Calculated properties

Calculations on a neutral Ca vacancy in rhombohedral CaTiF₆ in R3̄, rhombohedral (32-atom cell, from the pure elements) with SevenNet-0 (machine-learned potential) yield a defect formation energy of 12.45 eV.

With PBEsol, we obtain for a (010)-oriented surface of monoclinic BaScAuTe₃ in P2₁/m, monoclinic (13.0 Å film) a calculated band gap of 0.84 eV.

With HSE06, we obtain for a (100)-oriented surface of tetragonal ZrWCoSi₂ in I4̄m2, tetragonal (7.5 Å film) (remark: doubtful) an E_vac − EF of 4.39 eV.

With PBEsol, we obtain for Cd substituting for Si in FeSi-type RuSi in P213 (1 in 16) an energy of substitution of 3.24 eV.